Within r2SCAN+U, Ti₂MgO₄ in P1 is found to have a CBM effective mass of 3.90 m_e. CaP15 in P-1 was studied in r2SCAN+rVV10, where its V_zz(Ca) equals -2.04 ×10²¹ V/m², its EFG asymmetry (Ca) equals 0.72, its Ca quadrupolar coupling constant C_Q (absolute value) equals 2.01 MHz and its position of the highest-frequency peak in the calcium NQR spectrum equals 0.407 MHz.